wurtzite gallium nitride (P63mc), Mn-vacancy pair (Mn_Ga–V_Ga), minimum-energy configuration at every charge state
functional: HSE06
remark: the spin is unsure; not checked against measurements
defect level E(0/-1) − E_v, hydrostatic strain with ΔV/V₀ = -1.5%: 1.447 eV
defect level E(0/-1) − E_v, hydrostatic strain with ΔV/V₀ = +1.5%: 1.466 eV
thermodynamic transition level ε(0/-1) relative to the valence band maximum under -2% biaxial strain in the (001) plane: 1.451 eV
thermodynamic transition level ε(0/-1) relative to the valence band maximum under +2% biaxial strain in the (001) plane: 1.332 eV
CTL (0/-1) from the valence band edge at -1% strain, [100] uniaxial loading, most favourable orientation: 1.411 eV
CTL (0/-1) from the valence band edge at +1% strain, [100] uniaxial loading, most favourable orientation: 1.406 eV

B3 aluminum arsenide, vanadium substitutional on Al, minimum-energy configuration at every charge state
functional: HSE06
remark: not checked against measurements
defect level E(0/-1) − E_v, hydrostatic strain with ΔV/V₀ = -1.5%: 1.678 eV
defect level E(0/-1) − E_v, hydrostatic strain with ΔV/V₀ = +1.5%: 1.627 eV
E_v-referenced 0/-1 charge-state transition energy at -2% biaxial strain in the (001) plane, most favourable orientation: 1.591 eV
E_v-referenced 0/-1 charge-state transition energy at +2% biaxial strain in the (001) plane, most favourable orientation: 1.455 eV
CTL (0/-1) from the valence band edge at -1% strain, [110] uniaxial loading, most favourable orientation: 1.590 eV
CTL (0/-1) from the valence band edge at +1% strain, [110] uniaxial loading, most favourable orientation: 1.593 eV